First-principles data

The (010) surface of La2AlSi (Amm2) (4.5 Å film) was studied in r2SCAN, where its nearest-neighbor distance averaged over all atoms equals 2.754 Å, its separation of the film's two opposite outermost atomic planes equals 2.826 Å and its minimum atomic pair distance r_min equals 2.525 Å. Within HSE06, the (001) surface of RbSb (P212121) (12.7 Å film) is found to have a nearest-neighbor distance averaged over all atoms of 3.257 Å, a separation of the film's two opposite outermost atomic planes of 11.56 Å and a minimum atomic pair distance r_min of 2.862 Å. The (100) surface of GdIr2Si2 (I4/mmm) (6.1 Å film) was studied in PBEsol (remark: not the ground state), where its nearest-neighbor distance averaged over all atoms equals 2.488 Å, its separation of the film's two opposite outermost atomic planes equals 4.298 Å and its minimum atomic pair distance r_min equals 2.335 Å. A (11-20)-oriented surface of PtAu3 (P-6m2) (8.4 Å thick film) was studied in r2SCAN, where its nearest-neighbor distance averaged over all atoms equals 2.708 Å, its separation of the film's two opposite outermost atomic planes equals 7.011 Å and its minimum atomic pair distance r_min equals 2.582 Å. Within r2SCAN, a (010)-oriented surface of ZrTiSiGe (Pm) (5.5 Å thick film) is found to have a nearest-neighbor distance averaged over all atoms of 2.543 Å, a separation of the film's two opposite outermost atomic planes of 4.009 Å and a minimum atomic pair distance r_min of 2.435 Å. Within PBEsol, a slab cut parallel to the (110) plane of IrIn2 (around 9 angstroms thick, outermost indium swapped out for magnesium) is found to have a nearest-neighbor distance averaged over all atoms of 2.646 Å, a vertical height h between the lowest and highest atoms of 6.424 Å and a shortest interatomic distance between a substituted site and the remainder of the film of 2.660 Å. The (111) surface of PtGe2 (Fm-3m) (10.4 Å film) was studied in r2SCAN, where its nearest-neighbor distance averaged over all atoms equals 2.563 Å, its separation of the film's two opposite outermost atomic planes equals 8.511 Å and its minimum atomic pair distance r_min equals 2.528 Å. Within PBEsol, a slab cut parallel to the (10-11) plane of SrO (around 15 angstroms thick, outermost oxygen swapped out for selenium) is found to have a nearest-neighbor distance averaged over all atoms of 2.481 Å, a vertical height h between the lowest and highest atoms of 15.60 Å and a shortest interatomic distance between a substituted site and the remainder of the film of 2.785 Å.